gaseous Ru(OAc)⁺, triplet, cation of: (acetato)ruthenium
functional: PBE0-D3(BJ)//ωB97X-D3(BJ)
change in electronic energy from triplet to quintet: 0.28 eV

gaseous OsS2, name: osmium disulfide
functional: PBE0-D3(BJ)//ωB97X-D3(BJ)
change in electronic energy from triplet to quintet: 0.40 eV

gaseous ReF4⁻, triplet, anion of: rhenium tetrafluoride
functional: r²SCAN-D4//ωB97X-D3(BJ)
remark: a ground state's spin is unsure
change in electronic energy from triplet to quintet: 0.08 eV

gaseous PtF5⁺, triplet, cation of: platinum pentafluoride
functional: PBE0-D3(BJ)//ωB97X-D3(BJ)
change in electronic energy from triplet to quintet: 0.57 eV

gaseous RuF(CO)⁺, triplet, cation of: carbonylfluororuthenium
functional: PBE0-D3(BJ)//ωB97X-D3(BJ)
remark: a ground state's spin is unsure
change in electronic energy from triplet to quintet: 0.14 eV

gaseous WF2, name: tungsten difluoride
functional: B2GP-PLYP-D3(BJ)//ωB97X-D3(BJ)
remark: a ground state's spin is unsure
change in electronic energy from triplet to quintet: 0.38 eV

gaseous WCl2(OH)⁻, triplet, anion of: dichloro(hydroxo)tungsten
functional: ωB97M-V//ωB97X-D3(BJ)
remark: a ground state's spin is unsure
change in electronic energy from triplet to quintet: 0.04 eV

gaseous MoF2(NH2)⁻, triplet, anion of: amidodifluoromolybdenum
functional: PBE0-D3(BJ)//ωB97X-D3(BJ)
remark: a ground state's spin is unsure
change in electronic energy from triplet to quintet: -0.01 eV

gaseous Mo(NtBu)Me⁻, triplet, anion of: (tert-butylimido)(methyl)molybdenum
functional: B2GP-PLYP-D3(BJ)//ωB97X-D3(BJ)
remark: spin-contaminated
change in electronic energy from triplet to quintet: 0.43 eV

gaseous WMe3⁻, triplet, anion of: trimethyltungsten
functional: ωB97M-V//ωB97X-D3(BJ)
remark: spin-contaminated
change in electronic energy from triplet to quintet: 0.25 eV

gaseous PdO2, name: palladium dioxide
functional: r²SCAN-D4//ωB97X-D3(BJ)
remark: a ground state's spin is unsure
change in electronic energy from triplet to quintet: 0.29 eV

gaseous RuHF2⁺, triplet, cation of: difluorohydridoruthenium
functional: PBE0-D3(BJ)//ωB97X-D3(BJ)
change in electronic energy from triplet to quintet: 0.06 eV

gaseous MoCp(CO)⁺, triplet, cation of: carbonyl(cyclopentadienyl)molybdenum
functional: ωB97M-V//ωB97X-D3(BJ)
change in electronic energy from triplet to quintet: 0.32 eV

gaseous OsI3⁺, triplet, cation of: osmium triiodide
functional: r²SCAN-D4//ωB97X-D3(BJ)
change in electronic energy from triplet to quintet: 0.26 eV

gaseous Ta(NMe2), name: (dimethylamido)tantalum
functional: r²SCAN-D4//ωB97X-D3(BJ)
change in electronic energy from triplet to quintet: 0.18 eV

gaseous TaH2⁻, triplet, anion of: tantalum dihydride
functional: PBE0-D3(BJ)//ωB97X-D3(BJ)
remark: a ground state's spin is unsure
change in electronic energy from triplet to quintet: -0.15 eV

gaseous WF(NH2), name: amidofluorotungsten
functional: r²SCAN-D4//ωB97X-D3(BJ)
remark: a ground state's spin is unsure
change in electronic energy from triplet to quintet: -0.37 eV

gaseous IrF5, name: iridium pentafluoride
functional: PBE0-D3(BJ)//ωB97X-D3(BJ)
change in electronic energy from triplet to quintet: 0.19 eV

gaseous WF3⁻, triplet, anion of: tungsten trifluoride
functional: r²SCAN-D4//ωB97X-D3(BJ)
change in electronic energy from triplet to quintet: 0.36 eV

gaseous RuClBr2⁺, triplet, cation of: dibromochlororuthenium
functional: B2GP-PLYP-D3(BJ)//ωB97X-D3(BJ)
remark: a ground state's spin is unsure
change in electronic energy from triplet to quintet: 0.17 eV

gaseous ReMe3, name: trimethylrhenium
functional: r²SCAN-D4//ωB97X-D3(BJ)
change in electronic energy from triplet to quintet: 0.52 eV

gaseous Mo(EtCp)(CO)⁻, triplet, anion of: carbonyl(ethylcyclopentadienyl)molybdenum
functional: ωB97M-V//ωB97X-D3(BJ)
remark: a ground state's spin is unsure
change in electronic energy from triplet to quintet: -0.08 eV